According to PET-OMat-S (machine-learned potential), intermetallic Mn3Rh2Pt [P-3m1, trigonal] (remark: without LO-TO splitting) has a highest zone-center phonon frequency of 238 cm⁻¹.

According to LDA+U, the (10-10) facet of potassium iron molybdenum oxide KFeMo2O8 [P-3m1, trigonal] (d_slab = 14.8 Å) has a net magnetic moment of 0.42 μB per atom.